| Compound | Space group | Method | Formation energy per atom [eV per atom] |
|---|---|---|---|
| Tb2W2Si2C | I4/mmm | r2SCAN | -0.47 |
| Cs2SnO2 | P21/c | r2SCAN+rVV10 | -1.56 |
| AsPSe3 | P21/c | r2SCAN+rVV10 | -0.10 |
| Na3RhF6 | P21/c | r2SCAN | -2.58 |